Simulation summary

At the r2SCAN+rVV10 shifted to the HSE06 gap level, C₁₇H₁₅N₇O in P1̄, No. 2 shows an onset of direct absorption at 1 per μm of 3.65 eV, a calculated onset above band gap of 0.02 eV, an onset of direct absorption at 10 per μm of 3.65 eV, a direct absorption at 589 nm of 0.00 per μm and an efficiency of an ideal solar cell 0.5 μm thick by direct absorption of 0.7 %.

At the r2SCAN level, Sc₂CuAu₃ in P4mm, No. 99 shows a permittivity at 633 nm (ε1) of 11 and a permittivity at 633 nm (ε2) of 17.

According to r2SCAN+rVV10, NbS4I in C2/c has a wavelength (dip in reflectance) of 530 nm and a reflectance (dip in reflectance) of 20 %.

According to r2SCAN, NpAsS in P21/m has a mean Bader charge (Np) of 1.76 e, a mean Bader charge (As) of -0.52 e and a mean Bader charge (S) of -1.25 e.